Computed values

At the GGA-PBEsol level, InAgRbCsF6 in F-43m, #216 shows a density ρ of 5.133 g/cm^3, an average distance from each atom to its closest neighbor of 2.334 Å, a unit-cell parameter a of 8.956 Å and an average distance from the F site to its 2 nearest neighbors of 2.239 Å. At the GGA-PBEsol level, MgSnZnO3 in P3m1 shows a density ρ of 4.999 g/cm^3, an average distance from each atom to its closest neighbor of 2.037 Å, a unit-cell parameter a of 3.394 Å and an average distance from the Sn site to its 4 nearest neighbors of 2.426 Å. According to GGA-PBEsol, Bi2InN3 in P-3m1 has a density ρ of 10.47 g/cm^3, an average distance from each atom to its closest neighbor of 2.446 Å, a unit-cell parameter a of 3.501 Å, a unit-cell parameter c of 8.592 Å and an average distance from the Bi site to its 6 nearest neighbors of 2.532 Å. At the GGA-PBEsol level, TiHfSe4 in P21/m, #11 shows a density ρ of 7.131 g/cm^3, an average distance from each atom to its closest neighbor of 2.606 Å, a unit-cell parameter a of 7.153 Å, a b lattice parameter of 3.776 Å, a unit-cell parameter c of 9.688 Å and a ∠(a, c) of the conventional cell of 105.2 °. At the GGA-PBE level, ZrSi3O8 in P-4m2, #115 shows a density ρ of 4.122 g/cm^3, an average distance from each atom to its closest neighbor of 1.789 Å, a unit-cell parameter a of 3.624 Å, a unit-cell parameter c of 9.308 Å and an average distance from the Si site to its 6 nearest neighbors of 1.815 Å. At the GGA-PBE level, Bi4GaIn3 in Cm, #8 shows a density ρ of 6.740 g/cm^3, an average distance from each atom to its closest neighbor of 2.882 Å, a unit-cell parameter a of 15.80 Å, a b lattice parameter of 4.779 Å, a unit-cell parameter c of 8.284 Å and a ∠(a, c) of the conventional cell of 99.93 °. At the PBE+D3(BJ) level, Mo4Te3 in R-3m, #166 shows a density ρ of 9.582 g/cm^3, an average distance from each atom to its closest neighbor of 2.663 Å, a unit-cell parameter a of 3.241 Å, a unit-cell parameter c of 43.82 Å and a first-shell ⟨d⟩ at the Te site of 2.761 Å. At the GGA-PBEsol level, Ba3ZrRu2O9 in P4/mmm shows a density ρ of 7.066 g/cm^3, an average distance from each atom to its closest neighbor of 2.166 Å, a unit-cell parameter a of 4.068 Å, a unit-cell parameter c of 12.06 Å and an average distance from the Ru site to its 6 nearest neighbors of 2.010 Å. According to GGA-PBE, InPO3 in R32, #155 has a density ρ of 5.217 g/cm^3, an average distance from each atom to its closest neighbor of 2.114 Å, a unit-cell parameter a of 5.424 Å, a unit-cell parameter c of 14.53 Å and an average distance from the P site to its 6 nearest neighbors of 2.112 Å. At the GGA-PBE level, GeSn5N8 in I-4, #82 shows a density ρ of 6.300 g/cm^3, an average distance from each atom to its closest neighbor of 1.996 Å, a unit-cell parameter a of 7.479 Å, a unit-cell parameter c of 7.335 Å and an average distance from the Sn site to its 4 nearest neighbors of 2.070 Å. According to GGA-PBE, Pb3Si3Sb8 in Pm, #6 has a density ρ of 5.954 g/cm^3, an average distance from each atom to its closest neighbor of 2.756 Å, a unit-cell parameter a of 10.52 Å, a b lattice parameter of 3.928 Å, a unit-cell parameter c of 12.08 Å and a ∠(a, c) of the conventional cell of 110.2 °. According to GGA-PBEsol, FeF2 in P42/mnm, #136 (remark: not the ground state) has a density ρ of 4.398 g/cm^3, an average distance from each atom to its closest neighbor of 2.020 Å, a unit-cell parameter a of 5.032 Å, a unit-cell parameter c of 2.799 Å and an average distance from the Fe site to its 6 nearest neighbors of 2.060 Å. Experiment gives it a density of 4.28 g/cm³ (rutile) and a = 4.697, c = 3.309 Å (rutile).